First-principles data

Compound & System & Method & Remark & Result \\
\hline
amorphous HfO₂ with 6.7 OH/nm² & H2 adsorbed on a full inhibitor layer of butanethiol (bound by BuSH + OH* → C4H9S* + H2O; 3.3 per nm²), 1.19 nm² supercell & transition-state theory on optB88-vdW//r²SCAN+rVV10 & r2SCAN+rVV10 missed its lab check on layers' densities and losses; one patch of a glass that a learned potential made & lg(k_des/s⁻¹), molecular desorption, T = 350 °C 13.1; lg(k_des/s⁻¹), molecular desorption, T = 450 °C 13.0 \\
methylated amorphous SiO2 (a model of SiOCH), with 2.8 Si-CH3 and 1.4 OH per nm² & pentakis(dimethylamido)tantalum adsorbed on a full inhibitor layer of acetic acid (bound by AcOH + OH* → C2H3O2* + H2O; 0.7 per nm²), 1.45 nm² cell & transition-state theory on ωB97M-V//r²SCAN+rVV10 & not checked against measurements; one patch of a glass that a learned potential made; the slab may have a lower form; with estimated vibrations & lg(k_des/s⁻¹), molecular desorption, T = 150 °C 12.1 \\
bare Mo(110) & HfCl4 adsorbed on a full inhibitor layer of trimethoxy(propyl)silane (bound by Si(nPr)(OMe)3 → SiC5H13O2* + CH2O* + ½ H2; 2.0 per nm²), 1.54 nm² cell & transition-state theory on rev-vdW-DF2//r²SCAN+rVV10 & not checked against measurements; it binds more strongly between the inhibitors; with estimated vibrations & lg(k_des/s⁻¹), molecular desorption, T = 150 °C 12.7 \\
bare (100) face of TiN & tricarbonyl(2,3-dimethylbutadiene)ruthenium adsorbed on a full inhibitor layer of butanethiol (bound by BuSH → C4H9S* + ½ H2; 5.6 per nm²), less one molecule per cell,, 1.78 nm² supercell & transition-state theory on optB88-vdW//r²SCAN+rVV10 & not checked against measurements; its electronic state is in doubt; the reference layer relaxed to a lower form; with estimated vibrations & lg(k_des/s⁻¹), molecular desorption, T = 150 °C 12.1 \\